| formula | system | method | remark | result |
|---|---|---|---|---|
| amorphous InGaZnO_x (In/Ga/Zn molar ratio 5/1/3) | O atom (bonded to 3 In and 1 Zn at 2.01 to 2.32 Å), defect-free, quenched sample 2 | r2SCAN with semicore states | such values missed their lab check; a learned potential made the glass | ¹⁷O quadrupolar coupling constant C_Q -1.28 MHz |
| InGaZnO4 quenched into the amorphous state at 3 K ps⁻¹ | O atom (bonded to 1 In, 1 Ga and 1 Zn; to 2 In, 1 Ga and 1 Zn without the defect; 3.58 Å from the defect) at an O vacancy (charge +2; the missing O was bonded to 1 In, 1 Ga and 1 Zn; nearest metals Zn at 2.3 Å, Zn at 2.8 Å, Ga at 3.0 Å, Ga at 3.0 Å and In at 3.2 Å) | HSE06 on r2SCAN geometries | such values missed their lab check; a learned potential made the glass | ¹⁷O quadrupolar coupling constant C_Q 3.78 MHz |
| amorphous Ga2O3 | O atom (bonded to 3 Ga; 3.86 Å from the defect) at interstitial H (charge -1; as a hydroxyl; nearest metals Ga at 2.4 Å, Ga at 2.7 Å, Ga at 2.8 Å, Ga at 2.9 Å and Ga at 3.1 Å) | r2SCAN meta-GGA | such values missed their lab check; a learned potential made the glass; metals trap two of the electrons, and in HSE06 such forms are almost never as stable as charge +1; the sign means little, as η is near 1 | ¹⁷O quadrupolar coupling constant C_Q -4.70 MHz; electric field gradient asymmetry parameter 0.91 |
| amorphous InGaZnO_x (In/Ga/Zn molar ratio 4/1/1) | O atom (bonded to 2 In and 1 Ga; 2.77 Å from the defect) at an O vacancy holding two H (charge 0; as two H on metals; the missing O was bonded to 4 In; nearest metals In at 2.2 Å, In at 2.2 Å, In at 2.2 Å, In at 2.3 Å and In at 3.7 Å) | r2SCAN meta-GGA | such values missed their lab check; a learned potential made the glass; includes a lasting rearrangement of the glass | ¹⁷O quadrupolar coupling constant C_Q 6.19 MHz; electric field gradient asymmetry parameter 0.34 |
| amorphous InGaZnO_x (In/Ga/Zn molar ratio 1/3/2) | O atom (bonded to 1 In, 2 Ga and 1 Zn at 1.84 to 2.41 Å), defect-free, quenched sample 2 | r2SCAN with semicore states | such values missed their lab check; a learned potential made the glass | ¹⁷O quadrupolar coupling constant C_Q 4.14 MHz |
| In-Zn-O in the amorphous phase (In:Zn at. ratio 1:1) | O atom (bonded to 2 In and 2 Zn at 2.01 to 2.19 Å), defect-free, quenched sample 1 | r2SCAN meta-GGA | such values missed their lab check; a learned potential made the glass | ¹⁷O quadrupolar coupling constant C_Q 2.55 MHz; electric field gradient asymmetry parameter 0.31 |
| amorphous In-Ga-Zn oxide (In:Ga:Zn = 3:1:2) | O atom (bonded to 3 In and 1 Zn at 2.02 to 2.26 Å) (the highest in coupling of 3 such), defect-free, quenched sample 4 | LAK on r2SCAN geometries | such values missed their lab check; a learned potential made the glass | ¹⁷O quadrupolar coupling constant C_Q 3.53 MHz |
| amorphous In-Ga-Zn oxide (In:Ga:Zn = 10:1:1) | O atom (bonded to 4 In at 2.15 to 2.21 Å), defect-free, quenched sample 1 | r2SCAN meta-GGA | such values missed their lab check; a learned potential made the glass | ¹⁷O quadrupolar coupling constant C_Q 2.04 MHz; electric field gradient asymmetry parameter 0.18 |
| amorphous InGaZnO_x (In/Ga/Zn molar ratio 2/1/1) | O atom (bonded to 3 In; to 4 In without the defect; 2.53 Å from the defect) at interstitial H (charge -1; as a hydroxyl; nearest metals Ga at 2.5 Å, Ga at 2.6 Å, In at 2.7 Å, In at 2.7 Å and In at 2.8 Å) | LAK on r2SCAN geometries | such values missed their lab check; a learned potential made the glass; metals trap two of the electrons, and in HSE06 such forms are almost never as stable as charge +1; includes a lasting rearrangement of the glass; the sign means little, as η is near 1 | ¹⁷O quadrupolar coupling constant C_Q 3.93 MHz |
| Ga-Zn-O in the amorphous phase (Ga:Zn at. ratio 1:1) | O atom (bonded to 2 Ga and 2 Zn at 1.82 to 2.39 Å), defect-free, quenched sample 1 | r2SCAN with semicore states | such values missed their lab check; a learned potential made the glass | ¹⁷O quadrupolar coupling constant C_Q -4.28 MHz |
| amorphous In-Ga-Zn oxide (In:Ga:Zn = 5:1:6) | O atom (bonded to 2 In, 1 Ga and 1 Zn; 3.06 Å from the defect) at an O vacancy holding one H (charge +1; as H on metal; the missing O was bonded to 3 In; nearest metals In at 2.1 Å, In at 2.3 Å, In at 2.6 Å, In at 2.9 Å and In at 3.3 Å) | r2SCAN meta-GGA | such values missed their lab check; a learned potential made the glass | ¹⁷O quadrupolar coupling constant C_Q -1.25 MHz; electric field gradient asymmetry parameter 0.63 |
| amorphous In-Ga-Zn oxide (In:Ga:Zn = 1:1:2) | O atom (bonded to 2 Ga and 1 Zn at 1.79 to 1.94 Å), defect-free, quenched sample 1 | r2SCAN meta-GGA | such values missed their lab check; a learned potential made the glass | ¹⁷O quadrupolar coupling constant C_Q 4.39 MHz; electric field gradient asymmetry parameter 0.45 |
| In-Ga-O in the amorphous phase (In:Ga at. ratio 1:5) | O atom (bonded to 1 In and 2 Ga; 3.47 Å from the defect) at interstitial H (charge -1; as a hydroxyl; nearest metals Ga at 2.4 Å, Ga at 2.4 Å, In at 2.5 Å, In at 2.6 Å and Ga at 3.0 Å) | HSE06 on r2SCAN geometries | such values missed their lab check; a learned potential made the glass; metals trap two of the electrons, and in HSE06 such forms are almost never as stable as charge +1 | ¹⁷O quadrupolar coupling constant C_Q 6.05 MHz |
| amorphous In-Ga-Zn oxide (In:Ga:Zn = 1:2:1) | O atom (bonded to 1 In and 2 Ga; 3.07 Å from the defect) at an O vacancy holding two H (charge +2; as one H on metal and a hydroxyl; the missing O was bonded to 1 In, 2 Ga and 1 Zn; nearest metals Zn at 1.8 Å, In at 2.0 Å, Ga at 2.4 Å, Ga at 2.8 Å and Ga at 3.2 Å) | LAK on r2SCAN geometries | such values missed their lab check; a learned potential made the glass; includes a lasting rearrangement of the glass | ¹⁷O quadrupolar coupling constant C_Q 5.35 MHz |
| amorphous InGaZnO_x (In/Ga/Zn molar ratio 1/1/4) | O atom (bonded to 4 Zn; 3.24 Å from the defect) at an O vacancy (charge 0; the missing O was bonded to 4 Zn; nearest metals Zn at 1.7 Å, Zn at 1.8 Å, Zn at 2.0 Å, Zn at 2.1 Å and Zn at 2.8 Å) | LAK on r2SCAN geometries | such values missed their lab check; a learned potential made the glass | ¹⁷O quadrupolar coupling constant C_Q -1.42 MHz |
| In-Zn-O in the amorphous phase (In:Zn at. ratio 2:1) | O atom (bonded to 3 In and 1 Zn; 3.87 Å from the defect) at interstitial H (charge +1; as a hydroxyl; nearest metals In at 2.6 Å, In at 2.6 Å, Zn at 2.7 Å, Zn at 2.8 Å and Zn at 3.0 Å) | HSE06 on r2SCAN geometries | such values missed their lab check; a learned potential made the glass; includes a lasting rearrangement of the glass; the sign means little, as η is near 1 | ¹⁷O quadrupolar coupling constant C_Q -3.31 MHz |